Computed values

Crystal	Space group	Theory	Bulk modulus B [GPa]
Hg4ZnSe5	R3m	Stillinger-Weber (force field)	55